1. Mo(110) (clean surface), tricarbonyl(cycloheptatriene)molybdenum adsorbed on a full inhibitor layer of (dimethylamino)trimethylsilane (bound by SiMe3(NMe2) → SiC5H14N* + ½ H2; 2.0 per nm²), 1.54 nm² cell: optB88-vdW//r2SCAN+rVV10 (remark: not checked against measurements; it binds more strongly between the inhibitors) adsorption energy for molecular (undissociated) adsorption, negative if favorable -0.74 eV